hafnium zirconate (Pc, no. 7), defect pair of substitutional Ga on the Hf site and substitutional W on the Hf site (Ga_Hf–W_Hf), polar orthorhombic phase, Hf and Zr in alternate (001) planes, charge -1, spin 1, about C1 symmetry, nucleus: Hf with 7 O at 2.04 to 2.26 Å, 3.53 Å from the atom with the most spin by PBEsol on HSE06 geometries → spin-up minus spin-down electron count in the atom's Voronoi cell 0.005 electrons
wurtzite AlN (P63mc), Hf on Al's site next to Ti on Al's site, charge -1, spin 3/2, about C1 symmetry, nucleus: Hf with 4 N at 2.02 to 2.15 Å, part of the defect, 2.75 Å from the atom with the most spin by r2SCAN on HSE06 geometries (remark: the ground state is unsure) → spin-up minus spin-down electron count in the atom's Voronoi cell 0.477 electrons
monoclinic ZrO2 (P21/c), Cl on O's site next to Y on Zr's site, charge -1, spin 1/2, on the O site with 3 Zr at a mean 2.09 Å, about C1 symmetry, nucleus: Zr with 6 O at 2.09 to 2.29 Å and 1 Cl at 2.46 Å, with the most spin by HSE → spin-up minus spin-down electron count in the atom's Voronoi cell 0.398 electrons, integrated s spin density inside the atomic PAW sphere 0.031 electrons, atomic d spin population ρd (PAW sphere) 0.293 electrons, atomic f spin population ρf (PAW sphere) 0.001 electrons
cubic yttrium sesquioxide, substitutional Sn on the Y site (Sn_Y), charge -2, spin 1/2, on the Y site with 6 O at a mean 2.28 Å, about C3 symmetry, nucleus: Y with 6 O at 2.25 to 2.32 Å, 5.9 Å from the atom with the most spin, mean of 3 alike by HSE (remark: this charge is never the stable one) → spin-up minus spin-down electron count in the atom's Voronoi cell 0.001 electrons, atomic d spin population ρd (PAW sphere) 0.001 electrons
α-quartz silicon(IV) oxide (P3221, no. 154), substitutional Ir on the Si site (Ir_Si), charge -1, spin 1, about C2 symmetry, nucleus: Ir with 4 O at 1.94 to 1.95 Å, part of the defect and with the most spin by PBEsol on HSE06 geometries → spin-up minus spin-down electron count in the atom's Voronoi cell 1.314 electrons
wurtzite GaN (P63mc), B on Ga's site next to Ca on Ga's site, charge 0, spin 1/2, about Cs symmetry, nucleus: N with 4 Ga at 1.94 to 1.95 Å, 2.99 Å from the atom with the most spin, mean of 2 alike by r2SCAN on HSE06 geometries → spin-up minus spin-down electron count in the atom's Voronoi cell 0.054 electrons
c-BN, Cu replacing B, charge +1, spin 3/2, about Td symmetry, nucleus: B with 4 N at 1.54 to 1.57 Å, 2.61 Å from the atom with the most spin, mean of 12 alike by HSE → spin-up minus spin-down electron count in the atom's Voronoi cell -0.001 electrons, integrated s spin density inside the atomic PAW sphere -0.002 electrons, local p-channel spin population (PAW-sphere projection) -0.005 electrons
cassiterite (tin(IV) oxide), defect pair of substitutional Al on the Sn site and substitutional F on the O site (Al_Sn–F_O), charge +1, spin 1/2, about Cs symmetry, nucleus: Sn with 6 O at 2.03 to 2.24 Å, 2.24 Å from the atom with the most spin by r2SCAN on HSE06 geometries → spin-up minus spin-down electron count in the atom's Voronoi cell -0.007 electrons
elemental silicon-I, defect pair of substitutional Al and substitutional Se (Al_Si–Se_Si), charge 0, spin 1/2, about C3v symmetry, nucleus: Si with 4 Si at 2.35 to 2.36 Å, 5.81 Å from the atom with the most spin, mean of 6 alike by HSE (remark: probably depends on the cell's size) → spin-up minus spin-down electron count in the atom's Voronoi cell 0.008 electrons, integrated s spin density inside the atomic PAW sphere 0.002 electrons, local p-channel spin population (PAW-sphere projection) 0.002 electrons
hexagonal La2O3 (P-3m1), C on O's site, charge 0, spin 1, on the O site with 6 La at a mean 2.73 Å, about C2h symmetry, nucleus: La with 6 O at 2.34 to 2.74 Å and 1 C at 2.80 Å, 2.8 Å from the atom with the most spin, mean of 2 alike by DD-PBE0 on HSE06 geometries → spin-up minus spin-down electron count in the atom's Voronoi cell 0.019 electrons
monoclinic hafnium(IV) oxide, substitutional Os on the Hf site (Os_Hf), charge -3, spin 1/2, about C1 symmetry, nucleus: Os with 4 O at 1.97 to 2.09 Å and 1 Hf at 2.62 Å, part of the defect and with the most spin by PBEsol on HSE06 geometries (remark: this charge is never the stable one) → spin-up minus spin-down electron count in the atom's Voronoi cell 0.820 electrons
cubic diindium trioxide, substitutional Os on the In site (Os_In), charge +1, spin 1, on the In site with 6 O at a mean 2.18 Å, about Ci symmetry, nucleus: In with 6 O at 2.12 to 2.29 Å, 3.35 Å from the atom with the most spin, mean of 2 alike by HSE → spin-up minus spin-down electron count in the atom's Voronoi cell 0.011 electrons, integrated s spin density inside the atomic PAW sphere 0.008 electrons, local p-channel spin population (PAW-sphere projection) 0.005 electrons, atomic d spin population ρd (PAW sphere) 0.001 electrons
4H-carborundum, substitutional Ag on the Si site (Ag_Si), 4H polytype, charge 0, spin 3/2, on the hexagonal site of Si, about C3v symmetry, nucleus: Si with 4 C at 1.84 to 1.89 Å, 3.11 Å from the atom with the most spin, mean of 6 alike by PBEsol on HSE06 geometries → spin-up minus spin-down electron count in the atom's Voronoi cell 0.019 electrons
zinc-blende GaP (F-43m), N on P's site next to Si on Ga's site, charge 0, spin 1/2, about Cs symmetry, nucleus: Ga with 4 P at 2.36 to 2.38 Å, 7.37 Å from the atom with the most spin, mean of 2 alike by HSE (remark: probably depends on the cell's size) → spin-up minus spin-down electron count in the atom's Voronoi cell 0.016 electrons, integrated s spin density inside the atomic PAW sphere 0.007 electrons, local p-channel spin population (PAW-sphere projection) 0.005 electrons, atomic d spin population ρd (PAW sphere) 0.001 electrons
α-quartz germanium(IV) oxide (P3121, no. 152), substitutional Y on the Ge site (Y_Ge), charge +2, spin 3/2, about C1 symmetry, nucleus: Y with 7 O at 1.98 to 2.81 Å, part of the defect, 3.3 Å from the atom with the most spin by HSE (remark: a lower, rearranged state exists; a state with opposed spins is lower; the ground state is unsure) → spin-up minus spin-down electron count in the atom's Voronoi cell -0.014 electrons, integrated s spin density inside the atomic PAW sphere -0.003 electrons, local p-channel spin population (PAW-sphere projection) -0.006 electrons, atomic d spin population ρd (PAW sphere) -0.018 electrons, atomic f spin population ρf (PAW sphere) 0.001 electrons
zinc-blende SiGe (F-43m), Co on Si's site, an ordered alloy, charge 0, spin 1/2, about C3v symmetry, nucleus: Ge with 1 Co at 2.35 Å and 3 Si at 2.40 Å, 2.35 Å from the atom with the most spin by DD-PBE0 on HSE06 geometries (remark: may be spin-contaminated) → spin-up minus spin-down electron count in the atom's Voronoi cell 0.078 electrons
ZB gallium monoarsenide, defect pair of As on the Ga site and a missing Ga atom (As_Ga–V_Ga), charge -2, spin 1/2, about Cs symmetry, nucleus: As with 3 Ga at 2.43 to 2.44 Å, 7.84 Å from the atom with the most spin by HSE → spin-up minus spin-down electron count in the atom's Voronoi cell 0.016 electrons, integrated s spin density inside the atomic PAW sphere 0.004 electrons, local p-channel spin population (PAW-sphere projection) 0.006 electrons
beta-Si3N4 (P63/m), vanadium (V, which isn't a vacancy) on Si's site, charge -1, spin 1, about Cs symmetry, nucleus: Si with 4 N at 1.68 to 1.74 Å, 3.07 Å from the atom with the most spin by r2SCAN on HSE06 geometries → spin-up minus spin-down electron count in the atom's Voronoi cell 0.007 electrons
diamond-cubic Ge (Fd-3m), Sb on Ge's site next to a vacancy of Ge, at the measured lattice, charge 0, spin 1/2, about Cs symmetry, nucleus: Ge with 4 Ge at 2.45 to 2.46 Å, 4.09 Å from the atom with the most spin, mean of 2 alike by DD-PBE0 on HSE06 geometries → spin-up minus spin-down electron count in the atom's Voronoi cell 0.035 electrons
HfSiO4 (I41/amd), Al on Si's site next to Ti on Hf's site, charge +2, spin 3/2, about C1 symmetry, nucleus: Si with 4 O at 1.60 to 1.66 Å, 3.52 Å from the atom with the most spin by PBEsol on HSE06 geometries → spin-up minus spin-down electron count in the atom's Voronoi cell -0.003 electrons
rutile titanium(IV) oxide, substitutional Fe on the Ti site (Fe_Ti), charge -1, spin 5/2, about D2h symmetry, nucleus: Fe with 6 O at 2.00 to 2.02 Å, part of the defect and with the most spin by r2SCAN on HSE06 geometries → spin-up minus spin-down electron count in the atom's Voronoi cell 4.148 electrons
diamond (carbon), defect pair of substitutional Ge and substitutional N (Ge_C–N_C), charge 0, spin 1/2, about Cs symmetry, nucleus: C with 4 C at 1.53 to 1.54 Å, 3.72 Å from the atom with the most spin, mean of 2 alike by r2SCAN on HSE06 geometries → spin-up minus spin-down electron count in the atom's Voronoi cell 0.011 electrons
cubic indium monophosphide (F-43m, no. 216), substitutional Na on the In site (Na_In), charge -1, spin 1/2, about C3v symmetry, nucleus: P with 4 In at 2.56 Å, 3.86 Å from the atom with the most spin, mean of 3 alike by DD-PBE0 on HSE06 geometries → spin-up minus spin-down electron count in the atom's Voronoi cell 0.052 electrons
sapphire (aluminum(III) oxide), defect pair of substitutional C on the Al site and substitutional La on the Al site (C_Al–La_Al), charge -2, spin 1/2, about C1 symmetry, nucleus: La with 10 O at 2.13 to 3.09 Å and 1 C at 2.78 Å, part of the defect, 2.78 Å from the atom with the most spin by DD-PBE0 on HSE06 geometries → spin-up minus spin-down electron count in the atom's Voronoi cell 0.006 electrons